Computed values

Task: estimate the r2SCAN+rVV10 with HSE06 band edges result for a Sb_Ge center in Cl6 Cs2 Ge1 (No. 225) (in the growth that favours it most).
Answer: formation energy with Fermi level at valence band top (charge +1) -1.60 eV, formation energy with Fermi level at valence band top (charge 0) 0.21 eV and formation energy with Fermi level at valence band top (charge -1) 2.83 eV